DFT results

interstitial H near the interfaces of HfO2 over SiO2 on Si(110) (6.5 Å from interface 1 into the Si, upper Si(110)–SiO2 interface, q = +1: bonded to 2 Si, q = -1: bonded to 1 Si) was studied in TASK (remark: one site in one model; the same calculation in HSE06 missed its lab check), where its +1/-1 trap level above the silicon valence band edge equals 0.63 eV.
a regular Si-Si bond with added H and F near the interface of Si4O5N2 on Si(001) (z = 1.0 Å into Si, with z = 0 at interface 1) was studied in r²SCAN (remark: one site in one model; a metastable level in HSE06; its rebonding leaves an atom further out short of a bond; the defect moves or rebonds away from this site; the same calculation in HSE06 missed its lab check), where its +2/+1 trap level above the silicon valence band edge equals 0.37 eV.
a Si vacancy defect near the (001) Si/HfO2 interface (1.7 Å into the silicon beneath its HfO2-covered top (001) surface (interface 1), position bonded to 4 Si) was studied in HISS (remark: one site in one model; the defect moves or rebonds away from this site; includes a wider rearrangement of the stack; not converged with the cell's size; the same calculation in HSE06 missed its lab check), where its +1/0 trap level above the silicon valence band edge equals 0.33 eV.
Within TASK, the V_N + 2H defect close to the Si3N4/Si(001) interface (0.3 Å from interface 1 on the amorphous Si3N4 side) (remark: one site in one model; one charge is only metastable; the glass itself may hold the carrier; the passivant doesn't stay bonded at the defect; the same calculation in HSE06 missed its lab check) is found to have a +3/+2 trap level above the silicon valence band edge of -0.26 eV and a +3/+1 trap level above the silicon valence band edge of -0.99 eV.
V_O near the interfaces of a Hf0.5Zr0.5O2/SiO2 bilayer on Si(001) (2.2 Å inside the a-SiO2 layer, measured from interface 4 at the lower Si (001) face, site with 2 Si neighbours) was studied in HISS (remark: one site in one model; one charge is only metastable; a nearby site is lower; a lower state of another sort isn't counted; the same calculation in HSE06 missed its lab check), where its +2/+1 trap level above the silicon valence band edge equals -0.59 eV.
Within r²SCAN, an N vacancy with added Cl near the interface of Si2N2O on Si(001) (0.2 Å into the Si from interface 1) (remark: one site in one model; the same calculation in HSE06 missed its lab check) is found to have a +2/+1 trap level above the silicon valence band edge of 0.00 eV and a +1/0 trap level above the silicon valence band edge of 0.47 eV.
O interstitial near the Si(110) interface with SiO2 (3.2 Å into the amorphous SiO2 from interface 1, bonded to 2 Si at charge 0, bonded to 1 H + 1 Si at charge -2) was studied in r²SCAN (remark: one site in one model; one charge is only metastable; its rebonding leaves an atom further out short of a bond; the defect moves or rebonds away from this site; not converged with the cell's size; the same calculation in HSE06 missed its lab check), where its 0/-2 trap level above the silicon valence band edge equals 1.23 eV and its -1/-2 trap level above the silicon valence band edge equals 0.98 eV.
V_O near the interfaces of an Al2O3/SiO2 bilayer on Si(001) (2.6 Å inside the a-SiO2 layer, measured from interface 4 at the lower Si (001) face, site with 2 Si neighbours) was studied in r²SCAN (remark: one site in one model; one charge is only metastable; the defect moves or rebonds away from this site; the same calculation in HSE06 missed its lab check), where its +2/0 trap level above the silicon valence band edge equals -0.29 eV and its +1/0 trap level above the silicon valence band edge equals -0.75 eV.